Computed values

| Compound | Space group | Case | Theory | Remark | Result |
|---|---|---|---|---|---|
| Ba3ZnO | Pm-3m, cubic | - | SevenNet-0 (machine-learned potential) | - | polycrystalline P-wave velocity 3.375 km s⁻¹; shear sound speed (polycrystalline) 1.594 km s⁻¹; Debye temperature from elastic wave velocities 165.2 K |
| Sr3ZnO4 | I-42m, tetragonal | - | r2SCAN | - | harmonic average of the effective mass of holes over crystal directions 3.770 m_0 |
| Sc2AlN3 | C2/m, monoclinic | +1.5% shear strain between [010] and [100] | PET-MAD-S 1.6 (machine-learned potential) | without LO-TO splitting | top zone-centre optical mode 762 1/cm |
| TiRuAgPt | Pmmm, orthorhombic | - | PBEsol | - | near-Fermi-level density of states (DOS, window half-width ≈ 0.2 eV) 0.883 states/eV per atom; Fermi velocity averaged over the Fermi surface 2.824 10⁵ m/s; shear modulus (VRH average) 102.7 GPa; Hill-averaged Young's modulus 267.1 GPa; Drude ħω_p (rms average over x, y and z) 4.100 eV; direction-averaged ρλ 10.06 10⁻¹⁶ Ω m² |
| MgCd4TeS4 | Imm2 | - | r2SCAN+D3(BJ) | doubtful: it includes the strain energy of another functional's geometry | enthalpy of mixing ΔH_mix from the Imm2 end members MgCd4Te5 and MgCd4S5 36.45 meV atom⁻¹ |
| TaAuAl | P6_3/mmc, hexagonal | - | LDA | - | minimum optical phonon frequency ω_min at the Γ point (imaginary modes negative) 67.91 1/cm |
| TiMoGe2Si2 | C2, monoclinic | - | r2SCAN | - | mean Mo-site bond distance (CN = 14) 2.873 Å |
| RbAgZnS2 | C2/c | on the lattice of RbNaZnS2 | r2SCAN | - | average nearest-neighbour interatomic distance 2.650 Å; mean Ag-site bond distance (CN = 4) 2.677 Å |
| antiperovskite Co4N | - | -1.5% biaxial strain in the (111) plane | AM05 | - | total magnetic moment per atom 1.22 μB per atom |
| BiSb3S4F4 | Pm | - | rVV10 | doubtful | harmonic average of the effective mass of holes over crystal directions 0.848 m_0 |
| InAl2GaAs2Sb2 | Pm | +0.75% biaxial strain in the (010) plane | HISS+SOC | - | atomic volume 27.1 Å³ per atom |
| In2GaAlAs4 | Pmm2, orthorhombic | - | PBEsol | - | computed Eg^dir 0.194 eV |
| Li2GaScO4 | I-4, tetragonal | on the lattice of Li2GaAlO4 | PBEsol | - | minimum optical phonon frequency ω_min at the Γ point (imaginary modes negative) 208.0 1/cm |
| Cu2FeCl4 | I-42m, tetragonal | - | HSE03 | - | atomic volume 23.6 Å³ per atom |
| Sn3Se4Te2 | P3m1, trigonal | at 1 GPa | r2SCAN+D3(BJ) | - | atomic volume 27.4 Å³ per atom |
| InAl3AsBi3 | R3m | - | r2SCAN | - | calculated density 5.972 g/cm³; average nearest-neighbour interatomic distance 2.671 Å; length of lattice vector a 4.443 Å; c 43.81 Å; mean Bi-site bond distance (CN = 4) 2.773 Å |
| TaMoNb4W6 | I4/mmm, tetragonal | - | PBEsol | - | bulk modulus K 261 GPa |
| Ba4Zn5Bi | C2/m, monoclinic | - | PBEsol | - | mean interatomic distance between zinc and its 3 nearest neighbouring atoms 2.809 Å; mean interatomic distance between bismuth and its 3 nearest neighbouring atoms 2.945 Å |
| Sb3AlPAs3 | R3m, rhombohedral | - | LDA | without LO-TO splitting | top zone-centre optical mode 391 1/cm |
| MgZn5Te6 | P3m1, trigonal | +0.8% biaxial strain in the (10-10) plane | PET-OMat-S (machine-learned potential) | - | atomic volume 30.7 Å³ per atom |
| InGaMgO4 | Imma, orthorhombic | - | r2SCAN | - | harmonic average of the effective mass of holes over crystal directions 1.383 m_0 |
| AuGaS2 | P4_2/m, tetragonal | - | PBEsol+D3(BJ) | doubtful: it relaxed to a cell whose proportions differ from the given one's by over 8% | formation enthalpy -0.39 eV/atom |
| ordered RbBr0.2I0.8 | I4/mmm, tetragonal | - | r2SCAN | without LO-TO splitting | top zone-centre optical mode 100 1/cm |
| Nb6Al2InC3 | Cm, monoclinic | - | r2SCAN | - | atomic volume 15.0 Å³ per atom |